Simulation summary

Within HSE06+D3(BJ), Y2OS2 [P4/nmm] is found to have a calculated electronic band gap of 0.53 eV.
Co4Cu [I4/m] was studied in r²SCAN, where its calculated electronic band gap equals 0.00 eV.
Within HSE, LiScPdGe [P4222] is found to have a calculated electronic band gap of 0.00 eV.
Ca2MgAg4In3 [P-4m2] was studied in HSEsol, where its calculated electronic band gap equals 0.00 eV.
In the lab, unstrained CuGaS2 (chalcopyrite, I-42d) shows a band gap of 2.48 eV (polycrystal, 300 K, direct, photoacoustic spectroscopy). chalcopyrite CuGaS2 (uniaxial strain ε = +0.75% along [100]) was studied in evGW@r2SCAN, where its calculated electronic band gap equals 2.08 eV.
Ta2Nb3Hg [Cmmm] was studied in HSE, where its calculated electronic band gap equals 0.00 eV.
In experiments on unstrained MoC (phase not stated), the band gap is 0 eV (a metal, no gap). MoC [P-6m2] (lattice parameters set to VC values) was studied in GGA-PBEsol, where its calculated electronic band gap equals 0.00 eV.
AlGa3Sn4O14 [P1] (on the lattice of AlGa3Ge4O14) was studied in HSE12s (remark: doubtful: a control may not isolate what it is meant to, or may not be quite as described), where its calculated electronic band gap equals 3.34 eV.